DFT results

r2SCAN+rVV10 run on HfSn2SeS3 (Pnma, orthorhombic) finished: net spin moment = 0.0 μ_B/atom
r2SCAN run on Pb2V3O9 (P-3m1, trigonal) finished: net spin moment = 0.0 μ_B/atom
r2SCAN run on Sc2TiC3 (P-3m1, trigonal) finished: net spin moment = 0.0 μ_B/atom
r2SCAN run on ScOs (Pm-3m, cubic) finished: net spin moment = 0.0 μ_B/atom
r2SCAN run on Zr2Be2C3 (R-3m, rhombohedral) finished: net spin moment = 0.0 μ_B/atom
r2SCAN run on Na2HgSnS4 (I-4, tetragonal) finished: net spin moment = 0.0 μ_B/atom
rev-vdW-DF2 run on Ca2Te5Cl2 (Cmcm, orthorhombic) finished: net spin moment = 0.0 μ_B/atom
PBEsol run on VTc (Pm-3m) finished: net spin moment = 0.0 μ_B/atom
r2SCAN run on β-GaS (P63/mmc) finished: net spin moment = 0.0 μ_B/atom
r2SCAN+rVV10 run on wurtzite MgS finished: net spin moment = 0.0 μ_B/atom
r2SCAN+D4 run on Zr3Te2 (I4/mmm, tetragonal) finished: net spin moment = 0.0 μ_B/atom
LDA run on NaMg2Si4As7 (P21, monoclinic) finished: net spin moment = 0.0 μ_B/atom
r2SCAN run on Ti2Fe2Ir2ZnSi (P4mm, tetragonal) finished: net spin moment = 0.0 μ_B/atom
PBEsol run on TaNb2N4 (P4/mmm, tetragonal) finished: net spin moment = 0.0 μ_B/atom
r2SCAN run on EuZnGaSi5As2 (P-3m1) (remark: the magnetic order is undecided) finished: net spin moment = 0.7 μ_B/atom
r2SCAN run on Ca3CdO4 (R-3m, rhombohedral) finished: net spin moment = 0.0 μ_B/atom